First-principles data

According to r2SCAN meta-GGA, diffusion of the pair of substitutional Cl and a vacancy on Sc sites in bulk L12 Al3Sc (remark: not checked against measurements; a path might leave an antisite behind) has an Em of 2.52 eV.